Simulation summary

Ga2MoO6 in P4_2/mnm was studied in HSE06, where its calculated minimum direct band gap equals 2.00 eV.
Y4C12P3 in P-3m1 was studied in rev-vdW-DF2, where its atomic volume equals 14 Å3/atom.